## gas-phase ion-pair formation e⁻ + Ga(MeCp)Me2 → GaMe2⁺ + MeCp⁻ + e⁻
B2GP-PLYP-D3(BJ)//ωB97X-D3(BJ) results
remark: not checked against measurements
thermochemical threshold Eth(0 K): 7.23 eV

## gas-phase reaction SnH3(NHMe) → SnH3 + NHMe
ωB97M-V//PBE0-D3(BJ) results
remark: not checked against measurements
bond dissociation enthalpy, ΔH_298: 273.8 kJ mol⁻¹
reaction Gibbs free energy at 298 K and 1 bar: 227 kJ mol⁻¹
reaction Gibbs free energy at 500 K and 1 bar: 195 kJ mol⁻¹
reaction Gibbs free energy at 700 K and 1 bar: 164 kJ mol⁻¹

## Cl-terminated Si(001)-(2×1) with one subsurface Ge atom directly below the reaction site, reaction GeH4(g) + Cl* → H* + GeH3Cl(g) (exchange with a surface group; the two bonds swap partners) at a surface Si atom, surface supercell of 2.36 nm²
transition-state theory on rev-vdW-DF2//r2SCAN+rVV10 results
remark: not checked against measurements
log10 of the number of barrier crossings per second per free site from the gas at 1 Torr, 400 °C: -8.1
log10 of the number of barrier crossings per second per free site from the gas at 1 Torr, 600 °C: -5.5
log10 of the number of barrier crossings per second per free site from the gas at 1 Torr, 800 °C: -3.8
log10 of the number of barrier crossings per second per free site from the gas at 1 Torr, 1000 °C: -2.6

## 4-atom W cluster on TiN(111), with a full layer of O in the places of the next N, and H on one O in three, lowest-energy structure found, unreacted with the surface
GGA-PBEsol results
remark: the same calculation in r2SCAN+rVV10 missed its lab check; a much lower form may have been missed; rests on an intact structure that is metastable against reacting with the surface; an idealized termination
energy released per atom when isolated adatoms aggregate into the cluster (positive if exothermic): 1.57 eV
E_f/atom, referenced to the bulk metal: 3.91 eV
cohesive energy per atom of the adsorbed cluster, including its bonding to the surface, vs. free atoms (positive = bound): 5.23 eV
energy cost of dividing into two surface-bound clusters with 2 and 2 atoms: 5.04 eV

## amorphous In-Zn oxide (In:Zn = 1:2), O atom (bonded to 3 In and 2 Zn; to 2 In and 2 Zn without the defect; 3.06 Å from the defect) at an O vacancy (charge 0; the missing O was bonded to 2 In and 3 Zn; nearest metals Zn at 2.0 Å, In at 2.0 Å, Zn at 2.1 Å, In at 2.2 Å and Zn at 2.5 Å)
HSE06 on r2SCAN geometries results
remark: such values missed their lab check; a learned potential made the glass; it may ionize in a larger cell
oxygen-17 quadrupolar coupling C_Q: 2.37 MHz

## TaN (#187), WC structure, sheared on the (10-10) plane in the [0001] direction, all other stresses zero
r²SCAN results
remark: not checked against measurements
γ_eng at τ_peak: 15.4 %

## reaction CH3F* → CH3* + F* on Ru/Si-terminated CsCl-type RuSi(110)
harmonic transition-state theory on rev-vdW-DF2 results
remark: this method missed its lab check on barriers
log10 of the rate constant of the forward reaction in s⁻¹ at 200 °C: 2.5
log10 of the rate constant of the forward reaction in s⁻¹ at 300 °C: 4.3
log10 of the rate constant of the forward reaction in s⁻¹ at 400 °C: 5.6
base-10 logarithm of the per-site reverse rate constant in s⁻¹ at 300 °C and unit coverages: -4.8
reactive sticking coefficient at 300 °C (log10): -8.4

## amorphous In-Ga-Zn oxide (In:Ga:Zn = 1:3:6), In atom (neighbours O at 2.13, 2.13, 2.15, 2.16, 2.23 and 2.27 Å; nearest metal Zn at 3.07 Å; 3.29 Å from the defect) at an O vacancy holding one H (charge 0; as H on metal; the missing O was bonded to 1 Ga and 3 Zn; nearest metals Ga at 1.8 Å, Zn at 2.0 Å, Zn at 2.0 Å, Zn at 2.6 Å and In at 3.3 Å)
r²SCAN results
remark: a learned potential made the glass; this form is never the stable one in HSE06
local s spin magnetization inside the PAW sphere: 0.002 electrons
p component of the local spin magnetization in the PAW sphere: 0.001 electrons
on-site d spin population (PAW sphere): 0.001 electrons